We ran r²SCAN+rVV10 on Ga_Sn in free-standing monolayer 1T-SnS2 (remark: one charge is never the lowest in HSE06 (negative U); such values missed their lab check) and found that its transition level above valence band (+1/0) is 0.85 eV, its transition level below conduction band (+1/0) is 1.10 eV, its transition level relative to the vacuum level (+1/0) is -6.26 eV, its transition level above valence band (0/-1) is 0.50 eV, its transition level below conduction band (0/-1) is 1.45 eV and its transition level relative to the vacuum level (0/-1) is -6.61 eV. When Au on Y's site in cubic Y2O3 in Ia-3 (on the 24d site with 6 O neighbours at a mean 2.28 Å) is calculated with HSE06 (remark: spin-orbit coupling matters here, and is left out; less sure for a partly filled d or f shell; a charge may not be stable; the carriers may be the host's own; the host's gap may be too narrow), the transition level above valence band (+2/+1) is 1.00 eV and the transition level below conduction band (+2/+1) is 4.66 eV. We ran HSE06 on a Ga-for-Sn substitution (GaSn) in cassiterite (SnO2) (remark: a charge may not be stable; the carriers may be the host's own; the host's gap may be too narrow; not checked against measurements) and found that its transition level above valence band (+1/0) is 0.49 eV and its transition level below conduction band (+1/0) is 2.37 eV. When Ag on Hf's site in monoclinic HfO2 in P21/c (in its lowest form at each charge) is calculated with HSE06 (remark: not checked against measurements), the transition level above valence band (-1/-2) is 2.09 eV, the pressure coefficient of the transition level's height above the valence band (-1/-2) is 22 meV/GPa and the pressure coefficient of the transition level's depth below the conduction band (-1/-2) is -22 meV/GPa.